With r2SCAN+SOC, we obtain for electrons as charge carriers in AgBi3O10P2 (space group P1) a highest power factor normalised by the relaxation time at 300 K of 6.8 ×10¹⁰ W/(m K² s), a highest power factor normalised by the relaxation time at 600 K of 15 ×10¹⁰ W/(m K² s) and a highest power factor normalised by the relaxation time at 900 K of 20 ×10¹⁰ W/(m K² s). Calculations on electrons as charge carriers in IO2F (space group P212121) with HSE06+SOC yield a highest power factor normalised by the relaxation time at 300 K of 4.7 ×10¹⁰ W/(m K² s), a highest power factor normalised by the relaxation time at 600 K of 12 ×10¹⁰ W/(m K² s) and a highest power factor normalised by the relaxation time at 900 K of 23 ×10¹⁰ W/(m K² s). With HSE06+SOC, we obtain for electrons as charge carriers in AlInS3 (space group Cmc21) a max. power factor/τ (Seebeck magnitude ≥ 100 μV/K, T = 300 K) of 2.2 ×10¹⁰ W/(m K² s). Calculations on electrons in Sr4Bi2O (space group I4/mmm) with HSE06+SOC yield a highest power factor normalised by the relaxation time at 300 K of 3.9 ×10¹⁰ W/(m K² s), a highest power factor normalised by the relaxation time at 600 K of 15 ×10¹⁰ W/(m K² s) and a highest power factor normalised by the relaxation time at 900 K of 29 ×10¹⁰ W/(m K² s). With HSE06+SOC, we obtain for holes in SnGeO3 (space group R-3) a highest power factor normalised by the relaxation time at 300 K of 3.0 ×10¹⁰ W/(m K² s), a highest power factor normalised by the relaxation time at 600 K of 8.1 ×10¹⁰ W/(m K² s) and a highest power factor normalised by the relaxation time at 900 K of 15 ×10¹⁰ W/(m K² s). With r2SCAN+SOC, we obtain for electrons in Fe(C4H4N8)(SCN)2·2H2O (space group P-1) (remark: The undoped crystal's own electrons and holes change the coefficient by 10 μV/K or more up to 10¹⁹ per cm³ at 600 K and up to 10²⁰ at 900 K, and the second set's often at heavier doping and lower temperature too. Those values hang on the gap, and on giving electrons and holes the same relaxation time. r2SCAN usually makes a gap too narrow. HSE06 gives these bands a gap of 1.83 eV; The electrons are so heavy that they may hop rather than move in bands, which the calculation assumes) a highest power factor normalised by the relaxation time at 300 K of 5.9 ×10¹⁰ W/(m K² s), a highest power factor normalised by the relaxation time at 600 K of 4.7 ×10¹⁰ W/(m K² s) and a highest power factor normalised by the relaxation time at 900 K of 3.4 ×10¹⁰ W/(m K² s). Calculations on holes in AgYTe2 (space group P-421m) with HSE06+SOC yield a highest power factor normalised by the relaxation time at 300 K of 5.7 ×10¹⁰ W/(m K² s), a highest power factor normalised by the relaxation time at 600 K of 20 ×10¹⁰ W/(m K² s) and a highest power factor normalised by the relaxation time at 900 K of 42 ×10¹⁰ W/(m K² s). Calculations on holes in claudetite II (As2O3) with r2SCAN+SOC yield a highest power factor normalised by the relaxation time at 300 K of 5.5 ×10¹⁰ W/(m K² s), a highest power factor normalised by the relaxation time at 600 K of 14 ×10¹⁰ W/(m K² s) and a highest power factor normalised by the relaxation time at 900 K of 21 ×10¹⁰ W/(m K² s). Calculations on electrons in BaSrHf2O6 (space group I-42m) with r2SCAN+SOC yield a max. power factor/τ (Seebeck magnitude ≥ 100 μV/K, T = 300 K) of 7.3 ×10¹⁰ W/(m K² s) and a max. power factor/τ (Seebeck magnitude ≥ 100 μV/K, T = 600 K) of 27 ×10¹⁰ W/(m K² s). Calculations on electrons as charge carriers in ordered CuBSe0.5S1.5 (space group C2) with HSE06+SOC yield a highest power factor normalised by the relaxation time at 300 K of 6.3 ×10¹⁰ W/(m K² s), a highest power factor normalised by the relaxation time at 600 K of 22 ×10¹⁰ W/(m K² s) and a highest power factor normalised by the relaxation time at 900 K of 42 ×10¹⁰ W/(m K² s). With HSE06+SOC, we obtain for electrons as charge carriers in Ga2SrBa2As4 (space group C2/m) a highest power factor normalised by the relaxation time at 300 K of 11 ×10¹⁰ W/(m K² s), a highest power factor normalised by the relaxation time at 600 K of 25 ×10¹⁰ W/(m K² s) and a highest power factor normalised by the relaxation time at 900 K of 37 ×10¹⁰ W/(m K² s). Calculations on holes in Ta2Ba4O9 (space group P63/m) with r2SCAN+SOC (remark: The holes are so heavy that they may hop rather than move in bands, which the calculation assumes) yield a highest power factor normalised by the relaxation time at 300 K of 10 ×10¹⁰ W/(m K² s), a highest power factor normalised by the relaxation time at 600 K of 11 ×10¹⁰ W/(m K² s) and a highest power factor normalised by the relaxation time at 900 K of 11 ×10¹⁰ W/(m K² s).